{"compound": "α-gallia", "space_group": "R-3c", "system": "O-site Cl (Cl_O), q = +1, defect density 1×10²⁰ cm⁻³, without phonon-carrier scattering, orientational average", "method": "r2SCAN + T-matrix and Boltzmann transport", "remark": "this method missed its lab check on dopants that give free carriers; the defect's scattering is probably a little low", "loss of lattice thermal conductivity (LTC) at room temperature [%]": 9.0, "added lattice thermal resistivity Δ(1/κ_L) at room temperature [m K/kW]": 6.1}
{"compound": "4H-SiC", "space_group": "P63mc", "system": "interstitial Ni, 4H polytype, charge +1, 1 unpaired electron, no free-carrier scattering, 1e20 defects/cm³, averaged over directions", "method": "HSE06 (partly with r2SCAN force constants) + T-matrix and Boltzmann transport", "remark": "the same calculation in r2SCAN missed its lab check on dopants that give free carriers; the defect's scattering is probably a little low; leaves out scattering by the defect's spin or reorientation; rough, as its electronic state depends on the k-points", "loss of lattice thermal conductivity (LTC) at room temperature [%]": 63, "added lattice thermal resistivity Δ(1/κ_L) at room temperature [m K/kW]": 3.6}
{"compound": "cubic indium sesquioxide", "system": "In-site Ba (Ba_In), In site with S6 symmetry, charge state -1, free-carrier scattering neglected, defect concentration 1 × 10²⁰ cm⁻³", "method": "HSE06 (partly with r2SCAN force constants) + T-matrix and Boltzmann transport", "remark": "the same calculation in r2SCAN missed its lab check on dopants that give free carriers; the defect's scattering is probably a little low; rough, as an atom is too loosely held to be harmonic", "loss of lattice thermal conductivity (LTC) at room temperature [%]": 20, "added lattice thermal resistivity Δ(1/κ_L) at room temperature [m K/kW]": 19}
{"compound": "MgO (magnesium monoxide)", "space_group": "Fm-3m", "system": "Mg-site Re (Re_Mg), defect charge +2, spin moment 3 μ_B, concentration 1·10²⁰ cm⁻³, neglecting scattering by free electrons and holes", "method": "HSE06 (partly with r2SCAN force constants) + T-matrix and Boltzmann transport", "remark": "the same calculation in r2SCAN missed its lab check on dopants that give free carriers; the defect's scattering is probably a little low; leaves out scattering by the defect's spin or reorientation", "loss of lattice thermal conductivity (LTC) at room temperature [%]": 34, "added lattice thermal resistivity Δ(1/κ_L) at room temperature [m K/kW]": 9.4}
{"compound": "wurtzite beryllium monoxide", "system": "Be-site La (La_Be), q = +1, defect density 1×10²⁰ cm⁻³, without phonon-carrier scattering, orientational average", "method": "r2SCAN + T-matrix and Boltzmann transport", "remark": "this method missed its lab check on dopants that give free carriers; the defect's scattering is probably a little low", "loss of lattice thermal conductivity (LTC) at room temperature [%]": 69, "added lattice thermal resistivity Δ(1/κ_L) at room temperature [m K/kW]": 6.2}
{"compound": "rutile tin(IV) oxide", "system": "O-site Se (Se_O), 1 x 10^20 uncharged defects per cm³, selenium relaxed away from the ideal site, mean over crystal directions", "method": "HSE06 (partly with r2SCAN force constants) + T-matrix and Boltzmann transport", "remark": "the same calculation in r2SCAN missed its lab check", "loss of lattice thermal conductivity (LTC) at room temperature [%]": 31, "added lattice thermal resistivity Δ(1/κ_L) at room temperature [m K/kW]": 9.5}
{"compound": "cubic aluminium antimonide", "system": "interstitial O atom (O_i), charge q = 0, n_def = 1×10²⁰ cm⁻³", "method": "r2SCAN + T-matrix and Boltzmann transport", "remark": "this method missed its lab check; rough, as an atom is too loosely held to be harmonic", "loss of lattice thermal conductivity (LTC) at room temperature [%]": 59, "added lattice thermal resistivity Δ(1/κ_L) at room temperature [m K/kW]": 23}